{"compound": "amorphous InGaZnO4 of low density (4.75 g/cm³)", "system": "O atom (bonded to 1 Ga and 2 Zn; 3.70 Å from the defect) at an O vacancy (charge 0; the missing O was bonded to 1 In and 2 Ga; nearest metals Ga at 1.5 Å, In at 1.9 Å, Ga at 2.7 Å, Zn at 3.2 Å and Zn at 3.3 Å)", "method": "LAK on r2SCAN geometries", "remark": "such values missed their lab check; a learned potential made the glass", "¹⁷O quadrupolar coupling constant C_Q [MHz]": 4.52}
{"compound": "amorphous indium-zinc oxide (1:2 In:Zn)", "system": "O atom (bonded to 3 In and 1 Zn; 2.80 Å from the defect) at an O vacancy holding two H (charge 0; as two H on metals; the missing O was bonded to 2 In and 2 Zn; nearest metals Zn at 1.9 Å, In at 2.1 Å, In at 2.2 Å, Zn at 3.0 Å and Zn at 3.3 Å)", "method": "LAK on r2SCAN geometries", "remark": "such values missed their lab check; a learned potential made the glass", "¹⁷O quadrupolar coupling constant C_Q [MHz]": 2.40}
{"compound": "amorphous indium-gallium oxide (1:2 In:Ga)", "system": "O atom (bonded to 1 In and 2 Ga; 3.07 Å from the defect) at an O vacancy holding two H (charge 0; as two H on metals; the missing O was bonded to 4 Ga; nearest metals Ga at 1.6 Å, Ga at 2.1 Å, Ga at 2.3 Å, Ga at 2.3 Å and Ga at 3.2 Å)", "method": "HSE06 on r2SCAN geometries", "remark": "such values missed their lab check; a learned potential made the glass", "¹⁷O quadrupolar coupling constant C_Q [MHz]": 5.45}
{"compound": "a-In–Ga–Zn–O with cation ratio In:Ga:Zn = 2:1:1", "system": "O atom (bonded to 3 In and 1 Zn at 1.99 to 2.34 Å), quenched structure 7, no defects", "method": "HSE06 on r2SCAN geometries", "remark": "such values missed their lab check; a learned potential made the glass", "¹⁷O quadrupolar coupling constant C_Q [MHz]": 3.60}
{"compound": "a-In–Ga–Zn–O with cation ratio In:Ga:Zn = 2:2:1", "system": "O atom (bonded to 1 In, 1 Ga and 1 Zn at 1.85 to 2.02 Å), quenched structure 1, no defects", "method": "r2SCAN meta-GGA", "remark": "such values missed their lab check; a learned potential made the glass", "¹⁷O quadrupolar coupling constant C_Q [MHz]": 5.80, "EFG asymmetry parameter η": 0.31}
{"compound": "amorphous In-Ga-Zn oxide (In:Ga:Zn = 4:2:3)", "system": "O atom (bonded to 2 In and 1 Ga at 1.79 to 2.17 Å), defect-free, quenched sample 5", "method": "LAK on r2SCAN geometries", "remark": "such values missed their lab check; a learned potential made the glass", "¹⁷O quadrupolar coupling constant C_Q [MHz]": 5.08}
{"compound": "amorphous indium-zinc oxide (1:3 In:Zn)", "system": "O atom (bonded to 1 In and 3 Zn; 3.01 Å from the defect) at an O vacancy (charge 0; the missing O was bonded to 1 In and 3 Zn; nearest metals Zn at 1.7 Å, In at 1.9 Å, Zn at 1.9 Å, Zn at 2.2 Å and Zn at 3.0 Å)", "method": "HSE06 on r2SCAN geometries", "remark": "such values missed their lab check; a learned potential made the glass; it may ionize in a larger cell; the sign means little, as η is near 1", "¹⁷O quadrupolar coupling constant C_Q [MHz]": -2.24}
{"compound": "amorphous In-Ga-Zn oxide (In:Ga:Zn = 3:1:1)", "system": "O atom (bonded to 1 In, 2 Ga and 1 Zn at 1.89 to 2.21 Å), defect-free, quenched sample 4", "method": "r2SCAN meta-GGA", "remark": "such values missed their lab check; a learned potential made the glass", "¹⁷O quadrupolar coupling constant C_Q [MHz]": -3.15, "EFG asymmetry parameter η": 0.21}